Simulation summary

Calculations on the (20-1) facet of Ba₂Mn₂As₂O [No. 12] (outermost layer As, subsurface Mn, from the bulk band edges) with DFT (r2SCAN) yield an EA of 3.22 eV. Calculations on the (001) facet of BiCuSF₂ [No. 63] (outermost layer a half-occupied layer of Cu, subsurface F, from the bulk band edges) with hybrid DFT (HSE06) yield an EA of 4.49 eV. Calculations on the (101) facet of Ag₂ScGaSe₄ [No. 82] (outermost layer Se, subsurface Ga, from the bulk band edges) with hybrid DFT (HSE06) yield an EA of 4.16 eV. Calculations on the (100) surface of InGa7O12 [P-1] (ending in O over Ga, O and Ga, from the bulk band edges) with DFT (r2SCAN) yield an EA of 5.55 eV. Calculations on the (101) facet of ordered GaSb₀.₇₅As₀.₂₅ [No. 121] (outermost layer a half-occupied layer of As, subsurface Ga, from the bulk band edges) with r2SCAN+rVV10 yield an EA of 4.16 eV. With DFT (r2SCAN), we obtain for the (001) facet of LiBeP [No. 129] (outermost layer Li, subsurface P, from the bulk band edges) an EA of 1.63 eV. With DFT (r2SCAN), we obtain for the (211) facet of Ni₂W(CN)₈ [No. 140] (outermost layer C, subsurface N, C and C, from the bulk band edges) an EA of 4.78 eV. With DFT (r2SCAN), we obtain for the (110) facet of SnP₄O₁₁ [No. 64] (outermost layer O (out of PO₂), subsurface PO (out of PO₂) and PO₂, from the bulk band edges) an EA of 2.92 eV.